DFT results

formula	symmetry	functional	result
Li5Cr2V5O12	P1, no. 1	r2SCAN+U	energy of formation -2.39 eV/atom
InAlTe2	R3m, no. 160	r2SCAN+rVV10	net moment 0.00 μB/atom